| Compound | System | Functional | Remark | Result |
|---|---|---|---|---|
| host Al-O bond close to the interface of an amorphous Al2O3 film on amorphous InGa3Zn2O8 | 1.9 Å into the amorphous Al2O3 from interface 1, total charge 0, reaction: Al-O + H2 → Al-H + H-O | RPBE | one path at one site in one model; the bonds that change differ from those named; not checked against measurements | initial-state energy relative to the isolated neutral site and gas-phase H2 2.07 eV; apparent activation energy relative to the separated neutral site and gas-phase H2 2.99 eV |
| oxygen vacancy (V_O) close to the interface between amorphous SiO2 and amorphous InGaZnO4 | 0.1 Å into the amorphous SiO2 from interface 2, total charge 0, reaction: the O vacancy + H2 → 2 H on its cations | RPBE | one path at one site in one model; not checked against measurements | initial-state energy relative to the isolated neutral site and gas-phase H2 0.90 eV; apparent activation energy relative to the separated neutral site and gas-phase H2 2.13 eV; final-state energy on the reaction path, measured from the unreacted neutral site and isolated H2 0.16 eV |
| oxygen vacancy (V_O) close to the interface between amorphous Al2O3 and amorphous InGaZn4O7 | 6.4 Å into the amorphous InGaZn4O7 from interface 1, total charge 0, reaction: the O vacancy + H2 → 2 H on its cations | HISS | one path at one site in one model; not checked against measurements | initial-state energy relative to the isolated neutral site and gas-phase H2 0.35 eV; apparent activation energy relative to the separated neutral site and gas-phase H2 1.46 eV; final-state energy on the reaction path, measured from the unreacted neutral site and isolated H2 0.07 eV |
| regular Al-O bond near the interface of amorphous Al2O3 on β-Ga2O3(-201) | 1.7 Å into the amorphous Al2O3 from interface 1, total charge 0, reaction: among the atoms of Al-O + H2, a step that breaks Al-O and forms Al-H | r2SCAN+rVV10 | one path at one site in one model; an end point may not be fully relaxed; the path dips below its start; not checked against measurements | initial-state energy relative to the isolated neutral site and gas-phase H2 2.24 eV |
| regular Si-Si bond near the interface of SiO2 on relaxed Si0.25Ge0.75(001) | 0.7 Å into the Si0.25Ge0.75 from interface 2, total charge 0, reaction: Si-Si + H2 → Si-H + H-Si | r2SCAN+rVV10 | one path at one site in one model; not checked against measurements | initial-state energy relative to the isolated neutral site and gas-phase H2 1.30 eV; final-state energy on the reaction path, measured from the unreacted neutral site and isolated H2 0.92 eV |
| oxygen vacancy (V_O) close to the interface between amorphous Al2O3 and amorphous In3GaZn2O8 | 1.3 Å into the amorphous In3GaZn2O8 from interface 1, total charge 0, reaction: the O vacancy + H2 → 2 H on its cations | RPBE | one path at one site in one model; not checked against measurements | initial-state energy relative to the isolated neutral site and gas-phase H2 0.69 eV; apparent activation energy relative to the separated neutral site and gas-phase H2 1.36 eV; final-state energy on the reaction path, measured from the unreacted neutral site and isolated H2 0.32 eV |
| O vacancy near the interface of a-Al2O3 on In2O3(001) in the bixbyite (Ia-3) structure | 2.5 Å into the bixbyite In2O3 from interface 2, total charge 0, reaction: the O vacancy + H2 → 2 H on its cations | HSE06 | one path at one site in one model; not checked against measurements | initial-state energy relative to the isolated neutral site and gas-phase H2 1.20 eV; apparent activation energy relative to the separated neutral site and gas-phase H2 1.54 eV; final-state energy on the reaction path, measured from the unreacted neutral site and isolated H2 0.17 eV |
| vacant O site near the interface of SiO2 on 4H-SiC (0001) and (000-1) | 0.9 Å into the amorphous SiO2 from interface 1, the Si face, (0001), of 4H-SiC against SiO2, total charge 0, reaction: Si-Si + H2 → Si-H + H-Si | r2SCAN+rVV10 | one path at one site in one model; may include a change elsewhere in the stack; not checked against measurements | initial-state energy relative to the isolated neutral site and gas-phase H2 0.69 eV; apparent activation energy relative to the separated neutral site and gas-phase H2 2.16 eV; final-state energy on the reaction path, measured from the unreacted neutral site and isolated H2 -0.12 eV |
| an O vacancy near the interface of amorphous ZrO2 on amorphous SiO2 | 1.2 Å into the amorphous ZrO2 from interface 1, total charge 0, reaction: the O vacancy + H2 → 2 H on its cations | HSE06 | one path at one site in one model; the bonds that change differ from those named; the H2 is bound to the site; may include a change elsewhere in the stack; not checked against measurements | initial-state energy relative to the isolated neutral site and gas-phase H2 0.45 eV; apparent activation energy relative to the separated neutral site and gas-phase H2 0.57 eV; final-state energy on the reaction path, measured from the unreacted neutral site and isolated H2 -1.05 eV |
| oxygen vacancy (V_O) close to the interface between amorphous HfO2 and amorphous In2O3 | 6.5 Å into the amorphous In2O3 from interface 2, total charge 0, reaction: the O vacancy + H2 → 2 H on its cations | HISS | one path at one site in one model; not checked against measurements | initial-state energy relative to the isolated neutral site and gas-phase H2 1.03 eV; apparent activation energy relative to the separated neutral site and gas-phase H2 1.52 eV; final-state energy on the reaction path, measured from the unreacted neutral site and isolated H2 0.38 eV |
| O vacancy near the interface of SiO2 on the polar faces of GaN | 0.7 Å into the amorphous SiO2 from interface 1, the Ga face, (0001), of GaN against SiO2, total charge 0, reaction: the O vacancy + H2 → 2 H on its cations | r2SCAN | one path at one site in one model; not checked against measurements | initial-state energy relative to the isolated neutral site and gas-phase H2 -0.03 eV; apparent activation energy relative to the separated neutral site and gas-phase H2 0.31 eV; final-state energy on the reaction path, measured from the unreacted neutral site and isolated H2 -1.37 eV |
| oxygen vacancy (V_O) close to the interface between amorphous Al2O3 and amorphous InGaZnO4 | 2.4 Å into the amorphous InGaZnO4 from interface 1, total charge 0, reaction: the O vacancy + H2 → 2 H on its cations | r2SCAN | one path at one site in one model; the H2 is bound to the site; may include a change elsewhere in the stack; the start is hardly a minimum; the reactants have a lower arrangement; not checked against measurements | initial-state energy relative to the isolated neutral site and gas-phase H2 1.04 eV |
| regular Si-N bond near the interface of Si3N4 on the polar faces of GaN | 1.1 Å into the amorphous Si3N4 from interface 2, the N face, (000-1), of GaN against Si3N4, total charge 0, reaction: Si-N + H2 → Si-H + H-N | r2SCAN+rVV10 | one path at one site in one model; the bonds that change differ from those named; not checked against measurements | initial-state energy relative to the isolated neutral site and gas-phase H2 0.01 eV; apparent activation energy relative to the separated neutral site and gas-phase H2 2.42 eV; final-state energy on the reaction path, measured from the unreacted neutral site and isolated H2 0.20 eV |
| an O vacancy near the interface of monoclinic HfO2(001) on amorphous SiO2 | 0.2 Å into the monoclinic HfO2 from interface 1, total charge 0, reaction: the O vacancy + H2 → 2 H on its cations | r2SCAN+rVV10 | one path at one site in one model; not checked against measurements | initial-state energy relative to the isolated neutral site and gas-phase H2 -0.12 eV; apparent activation energy relative to the separated neutral site and gas-phase H2 0.62 eV; final-state energy on the reaction path, measured from the unreacted neutral site and isolated H2 -1.02 eV |
| V_O near the GeO2/Ge(001) interface | 5.1 Å into the amorphous GeO2 from interface 2, total charge 0, reaction: Ge-Ge + H2 → Ge-H + H-Ge | RPBE | one path at one site in one model; may include a change elsewhere in the stack; not checked against measurements | initial-state energy relative to the isolated neutral site and gas-phase H2 0.27 eV; apparent activation energy relative to the separated neutral site and gas-phase H2 1.75 eV; final-state energy on the reaction path, measured from the unreacted neutral site and isolated H2 -0.35 eV |
| oxygen vacancy (V_O) close to the interface between amorphous HfO2 and amorphous InGaZn4O7 | 6.7 Å into the amorphous InGaZn4O7 from interface 1, total charge 0, reaction: the O vacancy + H2 → 2 H on its cations | r2SCAN | one path at one site in one model; not checked against measurements | initial-state energy relative to the isolated neutral site and gas-phase H2 0.44 eV; apparent activation energy relative to the separated neutral site and gas-phase H2 1.92 eV; final-state energy on the reaction path, measured from the unreacted neutral site and isolated H2 1.22 eV |
| O vacancy in the interfacial region of orthorhombic Hf0.5Zr0.5O2(100) on amorphous SiO2 | 0.3 Å into the orthorhombic Hf0.5Zr0.5O2 from interface 1, total charge 0, reaction: the O vacancy + H2 → 2 H on its cations | r2SCAN | one path at one site in one model; the bonds that change differ from those named; the reactants have a lower arrangement; not checked against measurements | initial-state energy relative to the isolated neutral site and gas-phase H2 0.49 eV |
| oxygen vacancy (V_O) in the vicinity of the Al2O3/GaN(0001) interface | 0.8 Å into the amorphous Al2O3 from interface 1, the Ga face, (0001), of GaN against Al2O3, total charge 0, reaction: the O vacancy + H2 → 2 H on its cations | r2SCAN+rVV10 | one path at one site in one model; not checked against measurements | initial-state energy relative to the isolated neutral site and gas-phase H2 0.63 eV; apparent activation energy relative to the separated neutral site and gas-phase H2 1.88 eV; final-state energy on the reaction path, measured from the unreacted neutral site and isolated H2 -0.26 eV |
| O vacancy near the interface of HfO2/SiO2 on the (001) surface of Si | 0.3 Å into the Si from interface 1, the upper (001) face of Si against SiO2, total charge 0, reaction: Si-Si + H2 → Si-H + H-Si | r2SCAN+rVV10 | one path at one site in one model; not checked against measurements | initial-state energy relative to the isolated neutral site and gas-phase H2 -0.35 eV; apparent activation energy relative to the separated neutral site and gas-phase H2 2.01 eV; final-state energy on the reaction path, measured from the unreacted neutral site and isolated H2 0.55 eV |
| a regular Si-O bond near the interface of SiO2 on Si(001) | 0.7 Å into the amorphous SiO2 from interface 1, total charge 0, reaction: among the atoms of Si-O + H2, a step that breaks H-H and forms Si-H and O-H | HISS | one path at one site in one model; not checked against measurements | initial-state energy relative to the isolated neutral site and gas-phase H2 0.30 eV; final-state energy on the reaction path, measured from the unreacted neutral site and isolated H2 2.03 eV |
| host Hf-O bond close to the interface of an amorphous HfO2 film on amorphous InGa3Zn2O8 | 3.0 Å into the amorphous HfO2 from interface 1, total charge 0, reaction: Hf-O + H2 → Hf-H + H-O | r2SCAN+rVV10 | one path at one site in one model; the reactants have a lower arrangement; not checked against measurements | initial-state energy relative to the isolated neutral site and gas-phase H2 1.12 eV |
| an O vacancy near the interface of SiO2 on the polar faces of Al0.25Ga0.75N | 1.0 Å into the amorphous SiO2 from interface 1, the metal face, (0001), of Al0.25Ga0.75N against SiO2, total charge 0, reaction: the O vacancy + H2 → 2 H on its cations | HISS | one path at one site in one model; the reactants have a lower arrangement; not checked against measurements | initial-state energy relative to the isolated neutral site and gas-phase H2 0.58 eV |
| oxygen vacancy (V_O) close to the interface between amorphous ZrO2 and amorphous Al2O3 | 0.1 Å into the amorphous Al2O3 from interface 1, total charge 0, reaction: the O vacancy + H2 → 2 H on its cations | HISS | one path at one site in one model; the start was held apart, and is no minimum; the H2 is bound to the site; not checked against measurements | initial-state energy relative to the isolated neutral site and gas-phase H2 0.74 eV |
| near-interface oxygen vacancy in the Al2O3/Ga-terminated GaAs(001) stack | 0.1 Å into the amorphous Al2O3 from interface 1, the upper cation-terminated (001) face of GaAs against Al2O3, total charge 0, reaction: the O vacancy + H2 → 2 H on its cations | HSE06 | one path at one site in one model; not checked against measurements | initial-state energy relative to the isolated neutral site and gas-phase H2 0.59 eV; apparent activation energy relative to the separated neutral site and gas-phase H2 0.89 eV; final-state energy on the reaction path, measured from the unreacted neutral site and isolated H2 -0.51 eV |
| regular Si-O bond near the interface of Al2O3 on Si(001) | 0.0 Å into the Si from interface 1, the upper (001) face of Si against Al2O3, total charge 0, reaction: Si-O + H2 → Si-H + H-O | HISS | one path at one site in one model; not checked against measurements | initial-state energy relative to the isolated neutral site and gas-phase H2 0.16 eV; apparent activation energy relative to the separated neutral site and gas-phase H2 2.69 eV; final-state energy on the reaction path, measured from the unreacted neutral site and isolated H2 1.97 eV |
| a regular Hf-O bond near the interface of amorphous HfO2 on amorphous Al2O3 | 1.3 Å into the amorphous HfO2 from interface 1, total charge 0, reaction: Hf-O + H2 → Hf-H + H-O | r2SCAN | one path at one site in one model; the bonds that change differ from those named; not checked against measurements | initial-state energy relative to the isolated neutral site and gas-phase H2 1.23 eV; apparent activation energy relative to the separated neutral site and gas-phase H2 1.36 eV; final-state energy on the reaction path, measured from the unreacted neutral site and isolated H2 0.60 eV |
| regular Al-O bond near the interface of Al2O3 on cation-terminated In0.5Ga0.5As(001) | 1.3 Å into the amorphous Al2O3 from interface 1, the upper cation-terminated (001) face of In0.5Ga0.5As against Al2O3, total charge 0, reaction: among the atoms of Al-O + H2, a step that breaks Ga-O, O-Al, O-Al and H-H and forms Ga-H, In-O and O-H | HISS | one path at one site in one model; the start differs between HSE06 and r2SCAN; not checked against measurements | initial-state energy relative to the isolated neutral site and gas-phase H2 0.04 eV |